DFT results

RaNi4O8 (space group R-3m, rhombohedral)
functional: r2SCAN+U
m*_DOS (electrons): 8.4 mₑ
effective density of states in the conduction band at 300 K: 6.1e+20 per cm³
energy separation to the next conduction band of the same spin: 0.00 eV
hole effective mass m_h*: 4.2 mₑ
valence band DOS mass: 6.2 mₑ
VB effective density of states at 300 K: 3.9e+20 per cm³

Zr3MnGa3 (space group C2/m, monoclinic)
functional: DFT (r2SCAN)
maximum local spin magnetic moment μ_spin within a sphere: 3.45 Bohr magnetons

CoPS (space group P213)
functional: DFT (r2SCAN)
shear elastic modulus: 139 GPa
tensile modulus: 323 GPa
Poisson's ratio (μ): 0.16
theoretical density: 5.13 g cm⁻³
B: 159 GPa
universal anisotropy index A^U: 0.20
observed: CoPS (pyrite-type derivative): density = 5.08 g/cm³ (298 K, tetragonal, X-ray density)

MgCo6Ga5 (space group Immm, orthorhombic)
functional: DFT (r2SCAN)
elastic stiffness constant C44: 120 GPa
elastic stiffness constant C55: 65.8 GPa
elastic stiffness constant C66: 118 GPa